Simulation summary

Compound	Space group	Theory	Remark	Result
Sc4Rh2PtIn	R-3m	DFT-r2SCAN	-	plasma frequency ωp 4.80 eV; rms band velocity at the Fermi level 5.55 ×10⁵ m/s; ρλ 12.5 ×10⁻¹⁶ Ω m²; minimum plasma energy ħω_p 4.75 eV; ωp,max 4.83 eV; ρ × λ (best axis) 12.4 ×10⁻¹⁶ Ω m²
Ni6IrZn	P4/mmm	DFT-r2SCAN	-	Ni-projected spin moment magnitude from a calculation with spin-orbit coupling 0.73 μB; Ir-projected spin moment magnitude from a calculation with spin-orbit coupling 0.83 μB; net spin moment with SOC 4.81 μB per formula unit
Ti4CSb2N	P-3m1	DFT-r2SCAN	-	shear modulus G 62.7 GPa; elastic modulus (E) 165 GPa; Poisson's ratio (μ) 0.32; ρ 6.51 g/cm3; bulk modulus −V(∂P/∂V) 153 GPa; A^U 1.4
LaYPdSe3	P21/m	DFT-r2SCAN	-	calculated bandgap energy 0.2 eV
KB5O7(OH)2	P21/c	DFT-HSE06	-	calculated smallest valence-to-conduction band separation at the same k-point 7.77 eV; calculated band gap including spin-orbit coupling 7.68 eV
Na5CmO5	C2/m	DFT-HSE06	-	calculated bandgap energy 0.6 eV
ZrNi5P	P4/mmm	DFT-r2SCAN	-	Im ε_inter at ħω = 0.5 eV 28; Im ε_inter at ħω = 0.75 eV 32; Im ε_inter at ħω = 1 eV 40; Im ε_inter at ħω = 1.25 eV 36; Im ε_inter at ħω = 1.5 eV 35; Im ε_inter at ħω = 2 eV 28
K2ErBiSe4	P2/m	DFT-HSE06	4f levels left out	calculated smallest valence-to-conduction band separation at the same k-point 2.58 eV
Na2Cu7O2(SeO3)4Cl4	P-1	r2SCAN+U	-	energy above the hull (EAH) 0.0 meV per atom; ρ 4.11 g/cm3
C6H16ClN	P31c	r2SCAN+rVV10	-	energy above the hull (EAH) 76 meV per atom; atomisation energy per atom 4.00 eV per atom; ρ 1.15 g/cm3
Rb3Pu3TaSe8	R-3m	r2SCAN+rVV10	-	Pu-projected spin moment magnitude from a calculation with spin-orbit coupling 4.67 μB; Ta-projected spin moment magnitude from a calculation with spin-orbit coupling 0.57 μB; net spin moment with SOC 15.54 μB per formula unit
AlZr4Se8	F-43m	DFT-r2SCAN	-	atomic volume 25 Å3/atom
NaCl-type thulium arsenide	-	DFT-r2SCAN	-	Im ε_inter at ħω = 3 eV 9.4; Im ε_inter at ħω = 5 eV 10
La8Mg2In	C2/m	DFT-r2SCAN	-	N(EF) 1.04 per eV per atom
Sc8Ni2Zn	C2/m	DFT-r2SCAN	-	main component Vzz of the EFG tensor at Ni -4.02 ×10²¹ V/m²; electric field gradient asymmetry η at the nickel nucleus 1; unsigned quadrupole coupling constant (QCC) of Ni 15.8 MHz; highest Ni NQR frequency 9.10 MHz; main component Vzz of the EFG tensor at Zn 4.09 ×10²¹ V/m²; electric field gradient asymmetry η at the zinc nucleus 0.26
CsBiP2S6	P21	r2SCAN+SOC	-	r2SCAN+SOC band gap 1.95 eV
ScHfIrGa	P4mm	DFT-r2SCAN	-	Re(ε) at 633 nm -1.3; imaginary permittivity ε″ at 633 nm 20
HfNb2Mo	Immm	DFT-r2SCAN	-	mean atoms-in-molecules (AIM) basin volume for Hf 15.7 Å³; mean atoms-in-molecules (AIM) basin volume for Nb 18.2 Å³; mean atoms-in-molecules (AIM) basin volume for Mo 20.9 Å³
CaPd2Ga5	Immm	DFT-r2SCAN	-	Im ε_inter at ħω = 3 eV 9.7; Im ε_inter at ħω = 5 eV 6.1
perovskite LiNiH3	-	DFT-r2SCAN	-	average interband ε₂ between 800 and 2500 nm 7.4
ordered Mg0.8Zn0.2In	P-1	DFT-r2SCAN	-	hyperbolic bandwidth 0.00 eV; average interband ε₂ between 800 and 2500 nm 66
Ca(VO)2(PO4)2·4H2O	P1	r2SCAN+U	-	main component Vzz of the EFG tensor at Ca -2.15 ×10²¹ V/m²; electric field gradient asymmetry η at the calcium nucleus 0.75; unsigned quadrupole coupling constant (QCC) of Ca 2.12 MHz; highest Ca NQR frequency 0.427 MHz
Sr3Ag2Zn4	C2/m	DFT-r2SCAN	-	partial DOS of Sr 4d states at EF per eV and Sr atom 0.88; partial DOS of Ag 4d states at EF per eV and Ag atom 0.033; partial DOS of Zn 3d states at EF per eV and Zn atom 0.005
Fe2Al13	P-1	DFT-r2SCAN	-	largest spin magnetic moment in an atom-centered sphere 2.06 μB